First-principles data

crystal; system; method; remark; electric quadrupole interaction constant C_Q(⁶⁷Zn) [MHz]; asymmetry parameter of the nuclear quadrupole interaction
a-InGaZnO₄ (low density, 4.75 g/cc); "Zn atom (neighbours O at 1.84, 1.85 and 1.93 Å; nearest metal In at 2.95 Å; 3.83 Å from the defect) at interstitial H (charge +1; as a hydroxyl; nearest metals In at 2.6 Å, In at 2.6 Å, Zn at 3.7 Å, Zn at 3.7 Å and Zn at 3.8 Å)"; r2SCAN meta-GGA; "such values missed their lab check; a learned potential made the glass"; 55.7; 0.34